According to SevenNet-l3i5 (machine-learned potential), the neutral point defect V_Sr in SrZn2GeSi (space group I4mm) (25-atom supercell, referenced to the pure elements) has a formation energy of 2.24 eV.
At the MACE-MPA-0+D3(BJ) (machine-learned potential) level, the neutral point defect V_Mo (next to 6 S) in ordered MoS1.5Te0.5 (space group P-3m1) (36-atom supercell, referenced to the pure elements) (remark: doubtful) shows a formation energy of 5.48 eV.
At the r2SCAN+rVV10 level, the point defect Ir_Sn in rock-salt SnTe (space group Fm-3m) (sublattice concentration 1/16) (remark: doubtful) shows a net spin moment of the cell of 1 μB and a largest spin moment on one atom of 0.357 μB.
According to MACE-MPA-0 (machine-learned potential), TaCrMo4C4 (space group P2/m) has a formation energy of -0.20 eV/atom.